DFT results

At the PBE level, Pb2TiSnO6 in P4/mmm (remark: doubtful) shows a CBM effective mass of 0.76 m_0.
At the GLLB-SC level, strontium selenogallate in Cccm shows a CBM effective mass of 0.39 m_0.
At the WC level, InBa2SbS5 in Cmc2_1 shows a CBM effective mass of 0.27 m_0.
At the PBE+U level, SrAl2ZrO6 in P4/mmm shows a CBM effective mass of 0.60 m_0.
According to LDA, Sn2LaNaO6 in Fm-3m has a CBM effective mass of 0.24 m_0.
According to LDA, VCd2AsO7 in C2/m (C2/m order with 100% unlike pairs) has a CBM effective mass of 1.86 m_0.
According to r2SCAN, α-selenium monobromide (at 2 GPa) has a CBM effective mass of 0.41 m_0.
At the PBEsol level, TiC3O8 in C2 (remark: doubtful) shows a CBM effective mass of 2.67 m_0.
According to PW91, periclase (magnesium oxide) (+1.5% uniaxial strain along [110]) has a CBM effective mass of 0.34 m_0.
At the r2SCAN level, ZrMnO3 in R-3 (on the lattice of MnTiO3) (remark: doubtful) shows a CBM effective mass of 1.71 m_0.
According to SCAN, magnesium chloride in P4_2/mnm (+1% biaxial strain in the (001) plane) has a CBM effective mass of 0.39 m_0.
At the PBE+D3(BJ) level, PTaBr8 in P2/m (remark: doubtful: the gap is so narrow that the bands may be inverted) shows a CBM effective mass of 0.43 m_0.